Computed values

* aluminum nitride (AlN), vanadium on the Al site, neutral defect with 2 unpaired electrons: hybrid DFT (HSE06) V–N interatomic distance (3 closest N neighbours) 1.96 angstrom, V–N stretching force constant for the 3 nearest N neighbors 10.0 eV/Å², separation between vanadium and its 4th closest neighboring nitrogen atom 2.01 angstrom, V–N stretching force constant for the 4th nearest N atom 7.6 eV/Å²